titanium tungsten nitride (TiW3N2) (Imm2) by PBEsol => cell volume per atom 12 A^3/atom
Li2V3O7 (Fmmm) by PBE+U => maximum local spin moment 1.070 μ_B